Simulation summary

PBEsol at r2SCAN's lattice gives interstitial H in cubic BAs (space group F-43m) (charge -1, C3v symmetry, local vibrational mode: the 3rd highest of 4, mostly of atoms other than the defect's H, 2-fold degenerate) (remark: may lie within the host's longitudinal optical band) an ω_harm (64-site cell, 1 k-point) of 719 1/cm.